First-principles data

According to r2SCAN+U, MgMnV4O12 (C2) has a B/G of 2.39, a compressional wave velocity of 4.69 km s⁻¹, a shear sound velocity of 2.43 km s⁻¹, an average elastic wave velocity v_m of 2.72 km s⁻¹, a θ_D of 340 K and an amorphous limit of the lattice thermal conductivity of 0.94 W m⁻¹ K⁻¹.
At the r2SCAN+rVV10 level, C16H22N2 (P-1) shows a B/G of 2.45, a compressional wave velocity of 3.99 km s⁻¹, a shear sound velocity of 2.05 km s⁻¹, an average elastic wave velocity v_m of 2.30 km s⁻¹, a θ_D of 342 K and an amorphous limit of the lattice thermal conductivity of 1.1 W m⁻¹ K⁻¹.
According to DFT-r2SCAN, As3SeY4 (I4/mmm) (remark: metallic, and in good metals electrons carry most of the heat) has a B/G of 1.44, a compressional wave velocity of 5.35 km s⁻¹, a shear sound velocity of 3.21 km s⁻¹, an average elastic wave velocity v_m of 3.55 km s⁻¹, a θ_D of 364 K and an amorphous limit of the lattice thermal conductivity of 0.78 W m⁻¹ K⁻¹.
According to r2SCAN+U, Ni5O16P4 (P-1) has a B/G of 1.87, a compressional wave velocity of 5.94 km s⁻¹, a shear sound velocity of 3.32 km s⁻¹, an average elastic wave velocity v_m of 3.69 km s⁻¹, a θ_D of 488 K and an amorphous limit of the lattice thermal conductivity of 1.4 W m⁻¹ K⁻¹.
At the DFT-r2SCAN level, Pd4RuZn5 (Pmmm) (remark: metallic, and in good metals electrons carry most of the heat) shows a B/G of 2.82, a compressional wave velocity of 4.91 km s⁻¹, a shear sound velocity of 2.41 km s⁻¹, an average elastic wave velocity v_m of 2.71 km s⁻¹, a θ_D of 336 K and an amorphous limit of the lattice thermal conductivity of 0.94 W m⁻¹ K⁻¹.
At the DFT-r2SCAN level, H9KNaRe (Pnma) shows a B/G of 1.72, a compressional wave velocity of 3.47 km s⁻¹, a shear sound velocity of 1.98 km s⁻¹, an average elastic wave velocity v_m of 2.20 km s⁻¹, a θ_D of 302 K and an amorphous limit of the lattice thermal conductivity of 0.87 W m⁻¹ K⁻¹.
At the DFT-r2SCAN level, Nb4PtS8 (P63/mmc) (remark: metallic, and in good metals electrons carry most of the heat) shows a B/G of 1.96, a compressional wave velocity of 5.18 km s⁻¹, a shear sound velocity of 2.85 km s⁻¹, an average elastic wave velocity v_m of 3.18 km s⁻¹, a θ_D of 360 K and an amorphous limit of the lattice thermal conductivity of 0.87 W m⁻¹ K⁻¹.
At the DFT-r2SCAN level, Ag4Ba2SnZn3 (P-4m2) (remark: metallic, and in good metals electrons carry most of the heat) shows a B/G of 3.62, a compressional wave velocity of 3.20 km s⁻¹, a shear sound velocity of 1.44 km s⁻¹, an average elastic wave velocity v_m of 1.62 km s⁻¹, a θ_D of 167 K and an amorphous limit of the lattice thermal conductivity of 0.40 W m⁻¹ K⁻¹.